DFT results

r2SCAN+rVV10 predicts that the etch step (*Ge)SiH(OH)2 + HF(g) + H2O(g) → *GeH + H2O(g) + SiHF(OH)2(g) (HF breaking the last Si-Ge back bond, with H2O as the proton's relay) on Ge(111), with one H on each top Ge atom (1.25 nm² cell) (remark: this method missed its lab check on barriers) has an activation barrier (from the adsorbed state) of 1.01 eV, a transition-state energy (relative to the separated reactants) of -0.16 eV and a reverse barrier (from the adsorbed products) of 1.75 eV.
RPBE//r2SCAN+rVV10 gives the etch step (*O)3Si(CH3) + HCl(g) → (*O)2SiCl(CH3) + *OH (HCl breaking the Si-O back bond) on α-SiO₂ (cristobalite) (101) with 4.9 surface Si-CH₃ moieties per nm² (lateral cell size: 1.63 nm²) (remark: r2SCAN+rVV10 missed its lab check on barriers) an activation barrier (from the adsorbed state) of 1.74 eV, a transition-state energy (relative to the separated reactants) of 1.77 eV and a reverse barrier of 0.52 eV.